AuBe5-type Ni5U
functional: BEEF-vdW
remark: without LO-TO splitting
top zone-centre optical mode: 385 cm-1

tetragonal SnKRbCl6 (space group I-4)
functional: GGA-PBEsol
remark: without LO-TO splitting
top zone-centre optical mode: 300 cm-1

trigonal Al5Pt (space group P-3m1)
functional: EAM (force field)
remark: doubtful: it relaxed to a cell whose proportions differ from the given one's by over 8%; without LO-TO splitting
top zone-centre optical mode: 303 cm-1

Ba2SrGaO (space group P4/mmm)
functional: HSE
remark: without LO-TO splitting
top zone-centre optical mode: 258 cm-1

tetragonal Au2PtMn (space group P4/mmm)
functional: DFT-LDA
remark: not the ground state; without LO-TO splitting
top zone-centre optical mode: 194 cm-1

orthorhombic ZnIn5 (space group Pmma)
functional: GGA-PBEsol
remark: without LO-TO splitting
top zone-centre optical mode: 159 cm-1

hexagonal InPtTi (space group P-62m)
functional: MACE-MPA-0 (machine-learned potential)
remark: without LO-TO splitting
top zone-centre optical mode: 217 cm-1

tetragonal W4Ti5 (space group I4/mmm)
functional: PET-OMAD-S (machine-learned potential)
remark: without LO-TO splitting
top zone-centre optical mode: 258 cm-1

cubic OsCr2 (space group Fd-3m)
functional: PET-OMat-S (machine-learned potential)
remark: without LO-TO splitting
top zone-centre optical mode: 413 cm-1

hexagonal Ag15Pt (space group P-6m2)
functional: GGA-PBEsol
remark: without LO-TO splitting
top zone-centre optical mode: 179 cm-1

rhombohedral PtZnLa2O6 (space group R-3)
functional: MACE-MPA-0 (machine-learned potential)
remark: without LO-TO splitting
top zone-centre optical mode: 591 cm-1

CaZnAs (space group C2/m)
functional: PBEsol+D3
remark: without LO-TO splitting
top zone-centre optical mode: 247 cm-1

cubic PtNiCoTa (space group F-43m)
functional: EAM (force field)
remark: without LO-TO splitting
top zone-centre optical mode: 220 cm-1

GeSeTe, two-dimensional structure, biaxial in-plane strain ε = -0.5%
functional: r²SCAN
remark: without LO-TO splitting
top zone-centre optical mode: 245 cm-1

orthorhombic PtV5C2 (space group Immm)
functional: PET-MAD-S 1.6 (machine-learned potential)
remark: without LO-TO splitting
top zone-centre optical mode: 654 cm-1

rhombohedral Zn2Hg3Te5 (space group R3m)
functional: Stillinger-Weber (force field)
remark: without LO-TO splitting
top zone-centre optical mode: 267 cm-1